At the r2SCAN level, Cs2CuNbTe4 (cesium copper niobium telluride) (space group C2) shows a shear elastic modulus of 6 GPa and an elastic modulus (E) of 15 GPa.
At the r2SCAN level, Mn2InN (manganese indium nitride) (space group P63/mmc) shows a formation energy of -0.35 eV/atom.
According to r2SCAN, Ba2CaH2O4Zr (space group P4/mbm) has a bulk modulus of 93 GPa.
According to r2SCAN, CoBe4Si (cobalt beryllium silicide) (space group P-6m2) has a formation energy of -0.09 eV/atom.
At the r2SCAN level, P4Si2W(0001) surface (space group R3m) shows an ionisation energy of 5.20 eV.
According to r2SCAN+rVV10, Fe8SnSe18 (iron tin selenide) (space group P21/c) has a total magnetic moment per atom of 0.00 μ_B/atom.
At the RPBE level, LaPd3Se4 (lanthanum palladium selenide) (space group Pm-3n) (slab: large) (remark: +0.83 eV on another face) shows a DFT-RPBE adsorption energy E_ads of O of 1.08 eV.
According to r2SCAN, Bi4O12Si2Ti (space group I-42d) has a shear elastic modulus of 45 GPa and an elastic modulus (E) of 106 GPa.
According to r2SCAN+rVV10, the (10-10) surface of ScAl3Te6 (space group P-31c) has a surface energy per unit area of 0.41 J/m2.
At the r2SCAN+rVV10 level, a (10-14)-oriented surface of KYTe2 (potassium yttrium telluride) (space group R-3m) shows an ionisation energy of 4.80 eV.
At the r2SCAN+rVV10 level, zinc-blende mercury selenide shows a calculated energy band gap of 0.00 eV. Measurements on it find a band gap of 0.0 eV (zero-gap material).
At the r2SCAN+rVV10 level, B14Mg3Si2 (space group Pm) shows a calculated density of 2.37 g/cc, an energy relative to competing phases of 138 meV/atom and an E_coh per atom of 5.45 eV/atom.
According to HSE06+D3, Al2CdS3Se (space group Pnma) has a calculated E_g^dir of 2.99 eV, a calculated band gap with SOC of 2.99 eV, a calculated density of 3.56 g/cc and an energy relative to competing phases of 104 meV/atom.
At the r2SCAN level, Nb4MoO13 (space group P1) shows a bulk modulus of 155 GPa.
At the r2SCAN+rVV10 level, Sr8O7 (strontium oxide) (space group Cmme) shows a total magnetic moment per atom of 0.00 μ_B/atom.
According to the study of a molecule's splitting in DFT (r2SCAN, on a path from the gas that only a learned potential relaxed), a (01-14)-oriented surface of La6AuTe5 (lanthanum gold telluride) (space group P-3m1) (remark: on (01−14)) has an energy barrier for dissociating gaseous H2 on the surface (r²SCAN) of 0 eV.
According to r2SCAN, GeISbTe2 (space group R-3m) has a formation energy of -0.15 eV/atom.
According to r2SCAN, Ba2PbCeO6 (barium lead cerium oxide) (space group P21/c) has a calculated density of 7.25 g/cc, an energy relative to competing phases of -11 meV/atom and an E_coh per atom of 5.49 eV/atom.
At the r2SCAN level, Mg4NiRh6As6 (magnesium nickel rhodium arsenide) (space group I-4m2) shows a bulk modulus of 146 GPa.
According to r2SCAN, TiNi2Pt10Zn3 intermetallic (space group P4/mmm) has a bulk modulus of 230 GPa.
According to r2SCAN+D4, a (01-13)-oriented surface of LuI2 (lutetium iodide) (space group P-3m1) (remark: perhaps lowered by a distortion) has a surface energy per unit area of 0.20 J/m2.
According to G0W0 with the Bethe-Salpeter equation (from r2SCAN), AlSbO4 (aluminum antimonate) (space group P-421m) has a calculated optical band gap (G0W0-BSE) of 4.29 eV, a lowest direct exciton energy (G0W0+BSE) of 4.29 eV and a calculated electron–hole binding energy counted in the optical gap E_opt of 0.31 eV.
At the r2SCAN level, the (010) surface of NaLaTi2O6 (space group Pmc21) shows a surface energy per unit area of 1.17 J/m2.
According to HSE06, Hg35CdO35(O3) (space group P1) has a formation energy of -0.26 eV/atom.
At the r2SCAN+rVV10 level, Ca2N (space group Pa-3) shows a maximum on-site magnetic moment of 0.05 Bohr magnetons, a spontaneous magnetization of 0.00 T and a lowest energy among non-FM spin configurations, referenced to FM of -12.1 meV per magnetic atom.
According to PBEsol, KAu5 (space group P6/mmm) has an average formation energy E_f for a vacancy set of 0.76 eV.
According to HSE06, ClCs2LaO12Sb4 (space group R-3) has a calculated E_g^dir of 4.10 eV.
At the HSE06 level, AgZn2GaSe4 (silver zinc gallium selenide) (space group I-42m) shows a calculated E_g^dir of 1.84 eV and a calculated band gap with SOC of 1.73 eV.
According to r2SCAN, Ge6SiTa10(11-20) surface (space group P-31m) has a surface energy per unit area of 1.90 J/m2.
According to r2SCAN, ZnHfTa2O8 (zinc hafnium tantalum oxide) (space group C2/c) has an electronic part of the relative permittivity (ε_el) of 4.66, a lowest optical phonon frequency ω_opt(Γ) of 65 cm⁻¹ and a highest zone-centre vibrational frequency including the LO shift of 849 cm⁻¹.
At the HSE06 level, Tl2TiO5 (thallium titanium oxide) (space group Pnma) shows a calculated energy band gap of 1.45 eV.
At the r2SCAN level, Sr2NiO4 (strontium nickel oxide) (space group Pbam) shows a V/N of 13.2 Å³/atom.